DFT results

Ag₃AsK₃Sb (space group No. 160) (pressure: 3 GPa) was studied in DFT-HSE06, where its theoretical min. direct gap equals 1.656 eV and its median optical excitation energy equals 3.691 eV.
Within DD-PBE0, GeNaNbO₆Sr (space group No. 216) is found to have a theoretical min. direct gap of 5.051 eV.